Computed values

According to G0W0 with spin-orbit coupling, Ge4Si5O18 [C2] has a computed VBM–CBM gap of 7.65 eV.
At the r²SCAN+rVV10 level, U<sub>8</sub>NbMo<sub>2</sub>Tc [Pmmm, no. 47] shows a mass density of 17.70 g/cm3, an energy relative to competing phases of 72 meV/atom, a cohesive energy E<sub>c</sub> of 6.12 eV/atom and a density of states at the Fermi level of 1.31 per eV per atom.
According to r²SCAN+rVV10, K<sub>2</sub>PrSbS<sub>4</sub> [P2/c, no. 13] has a heat of formation of -1.47 eV/atom.
At the r2SCAN meta-GGA level, CsRb<sub>5</sub>BaSi<sub>8</sub>O<sub>20</sub> [Cm, no. 8] shows a mass density of 3.51 g/cm3, an energy relative to competing phases of 49 meV/atom and a cohesive energy E<sub>c</sub> of 5.66 eV/atom.
At the r2SCAN meta-GGA level, ZrSn<sub>2</sub>O<sub>6</sub> [Pmn2<sub>1</sub>, no. 31] shows a heat of formation of -2.47 eV/atom.
At the r²SCAN, quasi-harmonic to first order level, C14 Laves phase DyMg<sub>2</sub> shows a r2SCAN-calculated average linear thermal expansivity at room temperature of 14.9 ×10⁻⁶ K⁻¹, a mean α<sub>L</sub> (r²SCAN, 300–1000 K) of 15.7 ×10⁻⁶ K⁻¹, a r2SCAN Grüneisen parameter γ at room temperature of 1.27 and an isochoric temperature derivative of pressure at room temperature from r2SCAN of 1.97 MPa/K.
At the DFT (PBEsol) level, TaW<sub>2</sub>B(061) surface [Cmcm, no. 63] shows a γ<sub>surf</sub> of 3.77 J/m2.
At the HSE06 hybrid DFT level, PbSn<sub>2</sub>GeTe<sub>4</sub> [Pm, no. 6] shows a computed VBM–CBM gap of 0.49 eV.